DFT results

Crystal & Theory & Remark & Result \\
\hline
interface of Mg0.3125Cd0.0625Zn0.625O with Mg0.375Cd0.0625Zn0.5625O, strained to Mg0.1875Cd0.0625Zn0.75O (10−10) & HSE06 + SOC & this method failed a lab check: barrier for holes & valence-band offset (Mg0.3125Cd0.0625Zn0.625O minus Mg0.375Cd0.0625Zn0.5625O) 0.175 eV \\
interface of CaZrO3 with LaAl0.5Sc0.5O3, strained to SrTiO3 (001) & a dielectric-dependent hybrid + SOC & - & valence-band offset (CaZrO3 minus LaAl0.5Sc0.5O3) -0.433 eV; calculated bandgap of CaZrO3 6.23 eV; calculated bandgap of LaAl0.5Sc0.5O3 6.46 eV \\
interface of In0.25Ga0.75As0.3125Sb0.6875 with InP, strained to InP (001) & HSE06 + SOC & - & valence-band offset (In0.25Ga0.75As0.3125Sb0.6875 minus InP) 1.12 eV; calculated bandgap of InP 1.38 eV \\
β-Al0.25In0.5Ga1.25O3/β-Al0.75In0.5Ga0.75O3 on β-In0.5Ga1.5O3(001) & a dielectric-dependent hybrid + SOC & this method failed a lab check: barrier for holes & valence-band offset (β-Al0.25In0.5Ga1.25O3 minus β-Al0.75In0.5Ga0.75O3) 0.122 eV \\
interface of Zn0.375Cd0.625S with Ge, strained to Ge (110) & HSE06 + SOC & - & valence-band offset (Zn0.375Cd0.625S minus Ge) -2.01 eV; calculated bandgap of Zn0.375Cd0.625S 2.44 eV; calculated bandgap of Ge 0.716 eV \\
interface of CdS0.1875Se0.8125 with InP0.875Sb0.125, strained to GaSb (110) & HSE06 + SOC & - & valence-band offset (CdS0.1875Se0.8125 minus InP0.875Sb0.125) -0.805 eV; calculated bandgap of CdS0.1875Se0.8125 1.44 eV; calculated bandgap of InP0.875Sb0.125 0.589 eV \\
interface of Si0.25Ge0.75 with Ge, strained to Si (110) & HSE06 + SOC & - & valence-band offset (Si0.25Ge0.75 minus Ge) -0.281 eV; calculated bandgap of Si0.25Ge0.75 0.428 eV \\
interface of SrSn0.5Ti0.5O3 with SrTiO3, strained to SrSn0.5Ti0.5O3 (001) & a dielectric-dependent hybrid + SOC & - & valence-band offset (SrSn0.5Ti0.5O3 minus SrTiO3) -0.647 eV; calculated bandgap of SrSn0.5Ti0.5O3 5.25 eV; calculated bandgap of SrTiO3 3.39 eV \\
interface of K0.5Na0.5TaO3 with SrZr0.75Hf0.25O3, strained to Ca0.5Pb0.5HfO3 (001) & a dielectric-dependent hybrid + SOC & - & valence-band offset (K0.5Na0.5TaO3 minus SrZr0.75Hf0.25O3) 0.454 eV; calculated bandgap of K0.5Na0.5TaO3 3.73 eV; calculated bandgap of SrZr0.75Hf0.25O3 6.01 eV \\
interface of GaSb with Hg0.1875Cd0.625Mg0.1875S0.3125Se0.6875, strained to GaSb (110) & HSE06 + SOC & - & valence-band offset (GaSb minus Hg0.1875Cd0.625Mg0.1875S0.3125Se0.6875) 1.50 eV; calculated bandgap of GaSb 0.593 eV; calculated bandgap of Hg0.1875Cd0.625Mg0.1875S0.3125Se0.6875 1.43 eV \\
KSbO3/KNb0.75Sb0.25O3 on SrTiO3(001) & a dielectric-dependent hybrid + SOC & - & valence-band offset (KSbO3 minus KNb0.75Sb0.25O3) -0.104 eV; calculated bandgap of KSbO3 1.44 eV; calculated bandgap of KNb0.75Sb0.25O3 3.34 eV \\
interface of Ba0.5Pb0.5SnO3 with SrHf0.75Sn0.25O3, strained to Ba0.5Pb0.5SnO3 (001) & a dielectric-dependent hybrid + SOC & - & valence-band offset (Ba0.5Pb0.5SnO3 minus SrHf0.75Sn0.25O3) 0.432 eV; calculated bandgap of Ba0.5Pb0.5SnO3 3.03 eV; calculated bandgap of SrHf0.75Sn0.25O3 6.57 eV \\
interface of AlN with Al0.875Ga0.125N, strained to Al0.9375Ga0.0625N (0001) & HSE06 + SOC & this method failed a lab check: barrier for holes & valence-band offset (AlN minus Al0.875Ga0.125N) -0.0483 eV \\
interface of PbZr0.25Ti0.75O3 with SrSnO3, strained to SrSnO3 (001) & a dielectric-dependent hybrid + SOC & - & valence-band offset (PbZr0.25Ti0.75O3 minus SrSnO3) 1.58 eV; calculated bandgap of PbZr0.25Ti0.75O3 2.48 eV; calculated bandgap of SrSnO3 4.28 eV \\
β-AlGaO3/β-Ga2O3 on β-AlGaO3(−201) & a dielectric-dependent hybrid + SOC & this method failed a lab check: barrier for holes & valence-band offset (β-AlGaO3 minus β-Ga2O3) -0.221 eV \\
interface of Ba0.5Sr0.5TiO3 with Na0.5Ag0.5TaO3, strained to K0.5Ag0.5TaO3 (001) & a dielectric-dependent hybrid + SOC & - & valence-band offset (Ba0.5Sr0.5TiO3 minus Na0.5Ag0.5TaO3) -0.00130 eV; calculated bandgap of Ba0.5Sr0.5TiO3 3.28 eV; calculated bandgap of Na0.5Ag0.5TaO3 3.62 eV \\
interface of YScO3 with BaTiO3, strained to SrTiO3 (001) & a dielectric-dependent hybrid + SOC & - & valence-band offset (YScO3 minus BaTiO3) -0.131 eV; calculated bandgap of YScO3 6.84 eV; calculated bandgap of BaTiO3 3.20 eV \\
interface of Si0.09375Ge0.90625 with ZnS0.75Se0.0625Te0.1875, strained to GaAs (110) & HSE06 + SOC & - & valence-band offset (Si0.09375Ge0.90625 minus ZnS0.75Se0.0625Te0.1875) 1.43 eV; calculated bandgap of Si0.09375Ge0.90625 0.745 eV; calculated bandgap of ZnS0.75Se0.0625Te0.1875 2.19 eV \\
interface of PbSnO3 with SrZrO3, strained to SrZrO3 (001) & a dielectric-dependent hybrid + SOC & - & valence-band offset (PbSnO3 minus SrZrO3) 0.980 eV; calculated bandgap of PbSnO3 3.03 eV; calculated bandgap of SrZrO3 5.93 eV \\
interface of CaSnO3 with BaTiO3, strained to SrTiO3 (001) & a dielectric-dependent hybrid + SOC & - & valence-band offset (CaSnO3 minus BaTiO3) -1.11 eV; calculated bandgap of CaSnO3 5.19 eV; calculated bandgap of BaTiO3 3.20 eV \\
interface of CaSn0.75Ti0.25O3 with KNbO3, strained to CaSn0.75Ti0.25O3 (001) & a dielectric-dependent hybrid + SOC & - & valence-band offset (CaSn0.75Ti0.25O3 minus KNbO3) -0.550 eV; calculated bandgap of CaSn0.75Ti0.25O3 5.57 eV; calculated bandgap of KNbO3 2.97 eV \\
interface of GaN with In0.0625Al0.8125Ga0.125N, strained to GaN (10−10) & HSE06 + SOC & this method failed a lab check: barrier for holes & valence-band offset (GaN minus In0.0625Al0.8125Ga0.125N) 0.465 eV \\
GaSb/Zn0.125Cd0.625Mg0.25Se on GaSb(110) & HSE06 + SOC & - & valence-band offset (GaSb minus Zn0.125Cd0.625Mg0.25Se) 1.67 eV; calculated bandgap of GaSb 0.593 eV; calculated bandgap of Zn0.125Cd0.625Mg0.25Se 1.80 eV \\
interface of β-Al0.75In0.25GaO3 with β-Al1.5In0.25Ga0.25O3, strained to β-Al1.25Ga0.75O3 (010) & a dielectric-dependent hybrid + SOC & this method failed a lab check: barrier for holes & valence-band offset (β-Al0.75In0.25GaO3 minus β-Al1.5In0.25Ga0.25O3) 0.257 eV \\